First-principles data

* KVO3 [Pbcm, no. 57]: r2SCAN+rVV10 compression modulus 37 GPa; vs experiment: bulk modulus 84.7 GPa (single crystal, isothermal, linear P-V fit, single-crystal XRD)
* NaY3Se4 [R-3m, no. 166]: r²SCAN compression modulus 56 GPa